{"formula": "NiPdSi", "sg": "P4/nmm, No. 129", "xc": "hybrid DFT (HSE06)", "bulk modulus [GPa]": 203}
{"formula": "B19 RhMo", "case": "(100) biaxial strain, ε∥ = +2%, ε⊥ = 0", "xc": "SCAN", "density of states within about 0.2 eV of the Fermi level [states/eV per atom]": 0.816, "mean Fermi velocity [10⁵ m/s]": 4.866}
{"formula": "Pb₂Sn₄S₃Te₃", "sg": "P2/m, No. 10", "xc": "DFT-LDA", "remark": "doubtful: it includes the strain energy of another functional's geometry", "formation energy [eV/atom]": -0.32}
{"formula": "V₅TiGe₂", "sg": "P-4m2, No. 115", "case": "P = 12 GPa", "xc": "r2SCAN-L", "density of states within about 0.2 eV of the Fermi level [states/eV per atom]": 1.406}